Computed values

UReB3 [P63/mmc] was studied in r2SCAN+SOC, where its density of states within about 0.4 eV of the Fermi level equals 0.674 states/eV per atom.

Within GGA-PBEsol, a neutral Cu vacancy (next to 3 Al, 6 Cu and 3 Pt) in PtCu3Al [R3m] (35-atom cell) is found to have a density of states within about 0.4 eV of the Fermi level of 0.399 states/eV per atom.

The Fe_Ir defect in IrGaAl₄ [Fddd, No. 70] (1/4 substitution) was studied in HSE, where its density of states within about 0.4 eV of the Fermi level equals 0.317 states/eV per atom.

Within HSE, the Bi_Sn defect in Ca₃PtGa₃Sn₂ [P31m, No. 157] (1/6 substitution) is found to have a density of states within about 0.4 eV of the Fermi level of 0.236 states/eV per atom.

The Rh_Ir defect (4-fold site) in BaIr₂Sn₂ [Cmme, No. 67] (1/12 substitution) was studied in optB88-vdW, where its density of states within about 0.4 eV of the Fermi level equals 0.623 states/eV per atom.

Within r2SCAN+D3(BJ)-ATM, PdCu₄ [C2/m, No. 12] is found to have a density of states within about 0.4 eV of the Fermi level of 0.304 states/eV per atom.

The Pd_Ge defect in D019 Fe₃Ge [P6₃/mmc, No. 194] (1/6 substitution) was studied in LAK, where its density of states within about 0.4 eV of the Fermi level equals 0.616 states/eV per atom, its spin polarisation near the Fermi level equals -48.26 %, its net spin moment of the cell equals 48.92 μB and its largest spin moment on one atom equals 2.856 μB.

Within r2SCAN-L, the neutral v_Y defect in Y₂VIr₃ [R3̄m, No. 166] (periodic cell with 24 atoms) is found to have a density of states within about 0.4 eV of the Fermi level of 0.651 states/eV per atom.

Within LDA, Nb₃In [P4/mmm, No. 123] is found to have a density of states within about 0.4 eV of the Fermi level of 0.682 states/eV per atom.

The Cl_P defect in Y₆SbP₂Se₃ [P1̄, No. 2] (1/6 substitution) was studied in HSE, where its density of states within about 0.4 eV of the Fermi level equals 0.295 states/eV per atom.

Within r²SCAN, the neutral As_Pd defect (12-fold site) in ZrPd₅As [P4/mmm, No. 123] (periodic cell with 28 atoms) is found to have a density of states within about 0.4 eV of the Fermi level of 0.430 states/eV per atom.

The Tl_Sn defect in ScCuSnSe₂Te [Cmcm, No. 63] (1/6 substitution) was studied in BEEF-vdW, where its density of states within about 0.4 eV of the Fermi level equals 0.168 states/eV per atom.

Within vdW-DF2, the neutral Znᵢ defect in Hf₃Pt₂PdZnIn₂ [Cm, No. 8] (periodic cell with 27 atoms) is found to have a density of states within about 0.4 eV of the Fermi level of 0.434 states/eV per atom.

Within rVV10, the As_S defect (site 2 of 3) in SnPt₄S₃Se₇ [P3m1, No. 156] (1/12 substitution) is found to have a density of states within about 0.4 eV of the Fermi level of 0.261 states/eV per atom.

Within r2SCAN+SOC, Hf₃Ta₂Ga₃ [P3̄1m, No. 162] is found to have a density of states within about 0.4 eV of the Fermi level of 0.494 states/eV per atom.

Within AM05, the Cs_Rb defect in elpasolite Rb₂KNiF₆ (1/8 substitution) is found to have a density of states within about 0.4 eV of the Fermi level of 0.295 states/eV per atom, a spin polarisation near the Fermi level of 87.94 %, a net spin moment of the cell of 4.002 μB and a largest spin moment on one atom of 0.752 μB.

Sc₄Mo₄B₃C₃ [P1̄, No. 2] was studied in LDA, where its density of states within about 0.4 eV of the Fermi level equals 0.497 states/eV per atom.

Ti₆Ga₂C [Fm3̄m, No. 225] was studied in r²SCAN, where its density of states within about 0.4 eV of the Fermi level equals 0.898 states/eV per atom, its spin polarisation near the Fermi level equals -12.09 % and its largest spin moment on one atom equals 0.327 μB.

Within MS-PBEl, Ag₂MnAlS₄ [I4̄, No. 82] (remark: doubtful: the average over energy may be far from the value at the Fermi level itself, and can even change the other way) is found to have a density of states within about 0.4 eV of the Fermi level of 0.333 states/eV per atom.

Within GGA-PBEsol, the Hg_Al defect in Ru₂FeAl [P4/mmm, No. 123] (1/8 substitution) is found to have a density of states within about 0.4 eV of the Fermi level of 0.783 states/eV per atom, a spin polarisation near the Fermi level of -1.04 %, a net spin moment of the cell of 23.3 μB and a largest spin moment on one atom of 2.598 μB.

The neutral V_Ti defect in MAX-phase Ti₂CGe (periodic cell with 32 atoms) was studied in r²SCAN, where its density of states within about 0.4 eV of the Fermi level equals 0.352 states/eV per atom.

ScMn₂Ga₄ [I4/mmm, No. 139] was studied in r²SCAN, where its density of states within about 0.4 eV of the Fermi level equals 0.511 states/eV per atom, its spin polarisation near the Fermi level equals -11.52 % and its largest spin moment on one atom equals 2.966 μB.

Within GGA-PBEsol, the neutral V_Zr defect (site 1 of 3) in ordered Zr₁.₅Ti₁.₅TaSi₄ [Pm, No. 6] (periodic cell with 32 atoms) is found to have a density of states within about 0.4 eV of the Fermi level of 0.436 states/eV per atom.

Within HSE, a neutral Ga vacancy (5-fold site) in Sr2Pt4NiGa3 [P-4m2] (30-atom cell) is found to have a density of states within about 0.4 eV of the Fermi level of 0.330 states/eV per atom.